Simulation summary

InGa2Al2P5 (space group Imm2), -3.6% biaxial strain in the (010) plane
functional: PET-OMat-S (machine-learned potential)
strain energy per atom: 27.91 meV/atom
avg. in-plane stress (+ = tension): -5.810 GPa

MgCdSSe (space group R3m)
functional: revPBE
mean atomic volume: 21 Å³ per atom

Ge5Si (space group P-62m)
functional: LDA
remark: doubtful: the gap is so narrow that the bands may be crossed or inverted
calculated minimum vertical band gap: 0.137 eV

chalcopyrite copper aluminum sulfide
functional: PBE
reciprocal of the direction-averaged inverse hole effective mass: 0.725 m_0
experiment: hole mass 1.1 m_e (single crystal, heavy holes, topmost valence band V1, from exciton translation mass 1.0-1.3, exciton reflectivity analysis)

Pb3Si3N8 (space group P-6)
functional: PET-OMat-S (machine-learned potential)
remark: without LO-TO splitting
top zone-centre optical mode: 867 cm^-1

Cu2InScO4 (space group P-31m)
functional: PBEsol
enthalpy of formation: -1.7 eV/atom

Zr2Ir3Pt3B2 (space group P4mm)
functional: MACE-MPA-0 (machine-learned potential)
remark: doubtful: it relaxed to a cell whose proportions differ from the given one's by over 8%
B0: 223 GPa

CoPtSi4 (space group I41/amd)
functional: PBE
calculated energy gap: 0.0 eV

ordered In0.5Ga1.5O3 (space group R3), biaxial ε∥ = -2%, (0001) plane
functional: PBEsol
lattice constant a: 5.032 Å
cell length c: 13.93 Å
crystallographic density Dx: 6.848 g/cm^3
average distance from each atom to its closest neighbor: 1.938 Å
minimum distance from Ga to its nearest neighbors: 1.911 Å
distance from Ga to its farthest first-shell neighbor: 2.094 Å

Ti2TaWN4 (space group P3m1), biaxial ε∥ = +1.5%, (0001) plane
functional: PBEsol
density of electronic states g(E) within roughly 0.2 eV on either side of the Fermi level: 0.415 states/eV per atom
strain energy per atom: 9.975 meV/atom
avg. in-plane stress (+ = tension): 10.64 GPa

L11 NiCu
functional: PBEsol
enthalpy of formation: 0.0 eV/atom

YLaCo2Si2 (space group P4mm), at 2 GPa
functional: PBEsol
change in cell volume: -2.455 %

Sn2GeSe6, sheet
functional: PET-OMat-S (machine-learned potential)
remark: without LO-TO splitting
top zone-centre optical mode: 264 cm^-1

NaCl-type tin antimonide, +2% strain applied along the [111] axis
functional: MACE-MPA-0 (machine-learned potential)
strain energy per atom: 1.216 meV/atom
uniaxial stress (tension positive): 0.681 GPa

alpha-quartz SiO2 (space group P3221), -2% uniaxial strain along [0001]
functional: PBEsol
⟨ε⊥⟩: 0.286 %

SnGe2Si3N8 (space group C2), biaxial ε∥ = -1.6%, (001) plane
functional: r²SCAN
distance from Sn to its farthest first-shell neighbor: 1.981 Å
(001) out-of-plane strain: 0.996 %